[LDA (VWN)] tetragonal Pt5Ag (space group P4/mmm, #123): calculated band gap = 0.00 eV